Calculated properties

Calculations on alpha-plumbous oxide (space group P4/nmm) ([100] axis strained uniaxially by +1%) with HSE yield a CBM effective mass of 0.32 mₑ.

With r²SCAN, we obtain for BaNiO2 (space group Cmcm) (ε_biax = +2.4% in the (100) plane, all other strains zero) (remark: doubtful) a CBM effective mass of 1.56 mₑ.

With GGA-PBEsol, we obtain for scheelite-type CaMoO4 (space group I41/a) (+6.75% shear strain between [110] and [001]) a CBM effective mass of 2.74 mₑ.

With r2SCAN+rVV10, we obtain for calomel (mercury monochloride) a CBM effective mass of 0.58 mₑ.